PW91 predicts that the (110) face of chalcopyrite CdGeAs$_{2}$ (slab thickness = 8.4 Å) (remark: doubtful: it includes the strain energy of another functional's geometry) has a surface energy of 0.49 J m-2. DFT (PBEsol) gives the (11$\bar{2}$0) face of InBP$_{2}$ [No. 160] (slab thickness = 5.4 Å) a surface energy of 0.20 J m-2. PET-OMat-S+D3(BJ) (machine-learned potential) predicts that the (11$\bar{2}$0) face of ZnGeN$_{2}$ [No. 160] (slab thickness = 9.5 Å) has a surface energy of 1.49 J m-2. DFT (PBE) gives the (100) face of TaTiSi$_{2}$ [No. 65] (slab thickness = 8.9 Å) a surface energy of 1.97 J m-2. MACE-MPA-0 (machine-learned potential) predicts that the (11$\bar{2}$0) face of ordered ZnS$_{0.5}$Se$_{0.5}$ [No. 160] (slab thickness = 7.8 Å) has a surface energy of 0.34 J m-2. DFT (PBEsol) gives the (11-20) surface of MoP [P-6m2] (14.6 Å film) (remark: doubtful: it includes the strain energy of another functional's geometry) a surface energy of 2.70 J m-2. DFT (PBE) gives the (10$\bar{1}$0) face of In$_{3}$AlGa$_{2}$P$_{3}$As$_{3}$ [No. 157] (slab thickness = 18.5 Å) a surface energy of 0.34 J m-2. r2SCAN+D3(BJ) predicts that the (11$\bar{2}$0) face of ordered AlP$_{0.5}$Sb$_{0.5}$ [No. 160] (slab thickness = 6.2 Å) has a surface energy of 0.87 J m-2. DFT (PBEsol) predicts that the (110) face of Ti$_{2}$VN$_{3}$ [No. 139] (slab thickness = 8.3 Å) has a surface energy of 1.39 J m-2. r2SCAN+D3(BJ) predicts that the (11-20) surface of Zn5SeTe4 [R3m] (8.5 Å film) (remark: doubtful: it includes the strain energy of another functional's geometry) has a surface energy of 0.43 J m-2. DFT (PBEsol) gives the (110) face of CoCu$_{2}$ [No. 12] (slab thickness = 4.7 Å) a surface energy of 2.29 J m-2. vdW-DF2 predicts that the (010) face of NiSi [No. 59] (slab thickness = 8.2 Å) has a surface energy of 1.10 J m-2.